DFT results

rock-salt LiCl (biaxial ε_∥ = +1.5%, (110) plane) was studied in r2SCAN, where its lowest Γ-point phonon frequency excluding acoustic modes (imaginary reported as negative) equals 158.3 cm-1, its mean clamped-ion dielectric constant equals 2.799 and its mean long-wavelength refractive index equals 1.673. When unstrained LiCl (Fm-3m) is measured, the electronic permittivity is 2.747. When unstrained LiCl (rocksalt, Fm-3m) is measured, the refractive index is 1.66 (single crystal).

PtCu2 in R32, #155 was studied in PBEsol, where its atomic volume equals 12.9 Å^3/atom.

ordered Sn0.75Ge0.25O2 in Immm, #71 (applied [010]–[100] shear of +0.75%) was studied in rigid-ion Morse (force field), where its strain energy E_s equals 0.314 meV per atom and its shearing stress equals 1.184 GPa.

BiFe2KAs in I4mm, #107 (biaxial ε_∥ = +0.75%, (100) plane) was studied in r2SCAN, where its net magnetization equals 0.85 μB per atom.

Within MACE-MPA-0 (machine-learned potential), NbRuSr2O6 in I4/m, #87 is found to have a lowest Γ-point phonon frequency excluding acoustic modes (imaginary reported as negative) of -44.94 cm-1.

Within PBE, Zn3SnSe4 in P4/mmm, #123 (remark: doubtful) is found to have a DOS within ~0.2 eV of E_F of 0.211 states/eV per atom.

Within PBEsol, Ni3AgCuIn in P-6m2 (at 2.5 GPa) is found to have a lattice parameter along the a axis of 4.224 Å, a unit-cell edge length c of 5.056 Å, a mass per unit volume of 9.827 g/cm³ and an average nearest-neighbor distance ⟨d_NN⟩ of 2.468 Å.

Within RPBE, ordered FeSe0.5Te0.5 in C222, #21 is found to have a net magnetization of 0.00 μB per atom.